Simulation summary

Fᵢ–Nb_Hf in monoclinic hafnium(IV) oxide in P2₁/c (charge -1, spin 1/2, about C1 symmetry, nucleus: O with 2 Hf at 2.04 to 2.05 Å and 1 Nb at 2.09 Å, 2.09 Å from the atom with the most spin) was studied in DD-PBE0 on HSE06 geometries (remark: the sign means little, as η is near 1), where its nuclear quadrupole coupling constant of ¹⁷O equals 1.46 MHz. C_O–C_O in β-gallium sesquioxide (charge +1, spin 1/2, on the O site with 3 Ga at a mean 1.91 Å and the O site with 3 Ga at a mean 1.91 Å, about Ci symmetry, nucleus: O with 3 Ga at 1.83 to 1.95 Å, 2.72 Å from the atom with the most spin, mean of 2 alike) was studied in r2SCAN on HSE06 geometries, where its nuclear quadrupole coupling constant of ¹⁷O equals 5.01 MHz and its Voronoi spin population of the atom equals 0.020 electrons.